Relaxed structures from a DFT study of the aqueous equilibrium [Mg(C2H6O7P2)(H2O)4] ⇌ [Mg(C2H5O7P2)(H2O)4]⁻ + H⁺; ligand, in any protonation state: 1-hydroxyethane-1,1-diphosphonate

They can include metastable forms and fragments. Learned potentials proposed many of the starting structures.

A dissolved species (2 C, 13 H, 1 Mg, 11 O and 2 P atoms, charge -1, singlet), relaxed in B3LYP-D4 in a continuum of water:
29
pbc="F F F"
Mg -0.431 1.03 1.192
O -0.231 -0.988 1.18
P -0.694 -1.925 0.049
O -2.077 -1.495 -0.481
O -0.592 -3.389 0.41
C 0.425 -1.57 -1.428
C 1.462 -2.662 -1.674
O -0.417 -1.457 -2.598
P 1.24 0.071 -1.223
O 0.202 1.087 -0.776
O 1.725 0.446 -2.721
O 2.487 0.002 -0.382
H 2.111 -2.791 -0.797
H 2.096 -2.411 -2.54
H 0.956 -3.617 -1.875
O 1.578 1.169 1.871
O -1.031 1.12 3.21
O -0.572 3.139 1.134
O -2.455 0.823 0.651
H -1.323 -1.316 -2.251
H 1.003 0.397 -3.371
H 2.1 0.767 1.126
H 1.936 2.061 1.992
H -1.943 1.371 3.423
H -0.475 1.579 3.859
H -1.316 3.58 1.574
H -0.505 3.555 0.26
H -2.449 -0.057 0.152
H -2.812 1.48 0.035

A dissolved species (2 C, 15 H, 1 Mg, 12 O and 2 P atoms, charge -1, singlet), relaxed in B3LYP-D4 in a continuum of water:
32
pbc="F F F"
Mg 1.45 -0.951 0.607
O -1.899 -1.06 -1.697
P -2.494 -0.16 -0.488
O -3.976 -0.073 -0.693
O -2.029 -0.763 0.83
C -1.666 1.487 -0.73
C -2.473 2.345 -1.709
O -1.635 2.144 0.554
P 0.119 1.295 -1.321
O 0.54 -0.165 -1.006
O 0.182 1.588 -2.8
O 0.887 2.277 -0.421
H -2.616 1.831 -2.67
H -1.952 3.295 -1.9
H -3.463 2.566 -1.282
O 0.197 -0.038 2.053
O 0.013 -2.504 0.594
O 2.789 -2.002 -0.631
O 2.693 0.74 0.698
O 2.506 -1.846 2.195
H -0.91 -1.047 -1.622
H -0.723 2.485 0.65
H -0.723 -0.168 1.689
H 0.31 0.921 2.128
H 0.038 -3.142 1.322
H -0.862 -2.04 0.669
H 2.589 -1.966 -1.58
H 2.998 -2.931 -0.446
H 2.987 1.042 1.57
H 2.098 1.463 0.329
H 2.048 -1.94 3.045
H 2.979 -2.683 2.061

A dissolved species (2 C, 11 H, 1 Mg, 10 O and 2 P atoms, charge -1, singlet), relaxed in B3LYP-D4 in a continuum of water:
26
pbc="F F F"
Mg -0.805 1.496 0.805
O -1.57 -0.315 0.499
P -1.352 -1.119 -0.803
O -2.142 -2.404 -0.839
O -1.543 -0.207 -2.031
C 0.494 -1.516 -0.887
C 0.801 -2.982 -0.593
O 0.943 -1.204 -2.224
P 1.452 -0.419 0.245
O 0.994 1.021 0.041
O 2.975 -0.552 -0.27
O 1.439 -0.904 1.669
H 1.883 -3.174 -0.655
H 0.289 -3.622 -1.326
H 0.457 -3.261 0.412
O -0.273 0.897 2.738
O -1.08 3.362 1.556
O -1.669 2.159 -0.952
H 0.247 -0.629 -2.604
H 3.085 -0.325 -1.21
H 0.157 1.534 3.33
H 0.398 0.182 2.57
H -1.449 4.119 1.077
H -0.836 3.676 2.44
H -1.244 2.863 -1.465
H -1.652 1.325 -1.525

A dissolved species (2 C, 13 H, 1 Mg, 11 O and 2 P atoms, charge -1, singlet), relaxed in B3LYP-D4 in a continuum of water:
29
pbc="F F F"
Mg 0.749 -1.263 -0.48
O -2.788 2.527 -0.393
P -2.516 1.082 0.268
O -2.687 -0.001 -0.779
O -3.373 0.964 1.497
C -0.717 1.201 0.724
C -0.515 2.122 1.923
O -0.229 -0.134 1.035
P 0.334 1.71 -0.744
O 0.42 0.409 -1.565
O -0.409 2.837 -1.45
O 1.709 2.088 -0.197
H -1.09 1.76 2.789
H -0.854 3.142 1.69
H 0.549 2.163 2.196
O -1.112 -2.084 -0.918
O 1.68 -2.271 -2.052
O 1.07 -2.839 0.84
O 2.566 -0.414 0.247
H -1.77 -1.321 -0.887
H 2.323 -2.974 -1.869
H 1.959 -3.032 1.175
H 3.367 -0.63 -0.255
H 0.649 -3.7 0.689
H 2.425 0.571 0.126
H -0.6 -0.46 1.87
H 2.07 -1.74 -2.765
H -1.982 2.793 -0.936
H -1.227 -2.506 -1.782

A dissolved species with 12 outer waters (2 C, 37 H, 1 Mg, 23 O and 2 P atoms, charge -1, singlet), relaxed in B3LYP-D4 in a continuum of water:
65
pbc="F F F"
Mg -0.228 1.204 0.928
O -0.297 -0.845 1.11
P -0.83 -1.846 0.067
O -2.17 -1.343 -0.51
O -0.874 -3.272 0.559
C 0.306 -1.745 -1.439
C 1.123 -3.014 -1.655
O -0.553 -1.528 -2.588
P 1.41 -0.273 -1.326
O 0.546 0.931 -0.975
O 2.011 -0.064 -2.788
O 2.581 -0.512 -0.403
H 1.775 -3.207 -0.792
H 1.752 -2.921 -2.553
H 0.453 -3.875 -1.782
O 1.752 1.172 1.692
O -0.836 1.694 2.841
O -0.126 3.302 0.45
O -2.227 1.177 0.237
H -1.42 -1.266 -2.206
H 1.343 0.265 -3.456
H 2.221 0.532 1.115
H 2.208 2.028 1.534
H -1.801 1.587 2.995
H -0.364 1.247 3.591
H -0.727 3.899 0.922
H -0.268 3.47 -0.508
H -2.346 0.246 -0.111
H -2.488 1.786 -0.498
O 1.2 -1.675 3.188
H 2.078 -1.817 2.765
H 0.628 -1.383 2.429
O -3.871 -3.211 -1.439
H -4.643 -2.741 -1.789
H -3.283 -2.5 -1.067
O 4.334 1.739 -0.56
H 3.783 0.929 -0.52
H 3.781 2.422 -0.134
O 2.632 3.643 0.801
H 2.897 4.356 1.401
H 1.667 3.753 0.657
O -2.876 2.797 -1.865
H -3.265 3.644 -1.6
H -1.964 3.014 -2.162
O -0.123 -4.149 3.024
H 0.408 -3.364 3.277
H -0.438 -3.889 2.123
O 3.438 -2.124 1.615
H 4.287 -1.735 1.874
H 3.135 -1.58 0.848
O -3.567 1.321 2.627
H -4.113 2.118 2.7
H -3.258 1.301 1.69
O -0.021 0.667 -4.371
H -0.487 -0.064 -3.917
H -0.335 1.475 -3.927
O -0.19 3.025 -2.377
H 0.214 2.213 -1.966
H 0.527 3.517 -2.803
O -2.023 -3.866 -3.456
H -2.733 -3.71 -2.793
H -1.385 -3.152 -3.264
O 0.621 0.447 4.767
H 0.115 0.106 5.519
H 0.904 -0.357 4.257

A dissolved species with 12 outer waters (2 C, 37 H, 1 Mg, 23 O and 2 P atoms, charge -1, singlet), relaxed in B3LYP-D4 in a continuum of water:
65
pbc="F F F"
Mg 0.219 -1.804 0.546
O -2.785 2.414 -0.415
P -2.796 0.911 0.151
O -2.689 -0.076 -0.992
O -4.009 0.755 1.034
C -1.247 0.855 1.175
C -1.354 1.808 2.365
O -1.025 -0.496 1.639
P 0.244 1.217 0.115
O 0.509 -0.127 -0.579
O -0.137 2.328 -0.862
O 1.394 1.573 1.059
H -2.227 1.555 2.983
H -1.459 2.848 2.029
H -0.449 1.73 2.984
O -1.452 -2.377 -0.584
O 1.436 -3.04 -0.625
O -0.144 -3.345 1.9
O 1.869 -1.154 1.744
H -1.963 -1.537 -0.765
H 2.039 -3.637 -0.157
H 0.112 -3.197 2.823
H 2.731 -1.341 1.297
H -1.09 -3.624 1.916
H 1.814 -0.172 1.725
H -1.804 -0.819 2.174
H 1.995 -2.548 -1.258
H -1.867 2.622 -0.743
H -1.261 -2.771 -1.476
O -3.303 -1.306 2.789
H -3.771 -0.663 2.21
H -3.339 -2.167 2.317
O 0.5 -1.124 -3.914
H 1.292 -1.072 -3.336
H -0.071 -0.369 -3.627
O 2.62 -0.864 -2.009
H 1.892 -0.442 -1.476
H 3.185 -0.115 -2.324
O -2.816 -3.658 1.382
H -2.483 -3.297 0.522
H -3.309 -4.464 1.172
O 4.18 -1.395 0.278
H 4.574 -2.277 0.209
H 3.722 -1.253 -0.583
O 3.59 2.501 -0.224
H 4.299 2.645 0.42
H 2.834 2.104 0.286
O 1.626 4.434 -1.032
H 0.947 3.716 -1.016
H 2.453 3.947 -0.849
O -1.179 0.927 -3.104
H -1.794 0.49 -2.472
H -0.681 1.519 -2.5
O 4.122 1.335 -2.634
H 5.069 1.137 -2.688
H 3.998 1.768 -1.752
O -5.014 2.788 2.545
H -4.638 2.049 2.006
H -5.6 2.353 3.181
O 1.353 4.223 1.889
H 1.343 3.253 1.716
H 1.42 4.584 0.984
O -0.924 -3.282 -3.077
H -0.332 -4.049 -3.078
H -0.37 -2.527 -3.415
